Computed values

Q: What does r2SCAN+rVV10 give for the reaction Si2H6(g) → SiH3* + SiH3* (dissociative adsorption) at the two atoms of one dimer (bare Ge and bare Ge) on otherwise hydrogen-covered silicon (001)-(2×1) surface (A = 2.36 nm² per surface cell)?
A: The bond length d_Si–Ge in the reaction product (shorter of two new bonds) is 2.37 angstrom and the newly formed Si-Ge bond length in the product (longer of two) is 2.37 angstrom.

Task: estimate the r2SCAN+rVV10 result for the reaction Ge-H* + SiH4 → Ge-SiH3* + H2 on Ge(100)-2×1:H, with a single H on every dimer atom (A = 1.28 nm² per cell) (remark: other bonds change too).
Answer: r(Si–Ge) for the bond formed, product structure 2.37 angstrom